Formula & Space group & Method & Result \\
\hline
InCdBiBr2Cl4 & C2 & r²SCAN & E_f -1.1 eV per atom \\
CdHgS₂ & Pmc2₁, orthorhombic & HSE06 & calculated direct gap Eg,dir 1.278 eV \\